Q: What does r²SCAN+rVV10 give for the etch step (*Ge)(*GeH)2Ge• + SF4(g) → (*Ge)(*GeH)2GeF + SF3(g) (the dangling bond taking F from SF4) on slab of Ge(110) whose top-layer atoms are each capped with one H (lateral cell size: 1.36 nm²) (remark: a structure isn't fully relaxed)?
A: The final-state length of the newly formed Ge–F bond is 1.78 Å.

Task: estimate the HSE06 result for bismuth on the hafnium site (Bi_Hf) in m-HfO₂ (charge 0, spin 1/2, about C1 symmetry, nucleus: O with 2 Hf at 2.02 to 2.12 Å and 1 Bi at 2.12 Å, 2.12 Å from the atom with the most spin) (remark: this charge is never the stable one).
Answer: p-orbital spin population in the atom's PAW sphere 0.098 electrons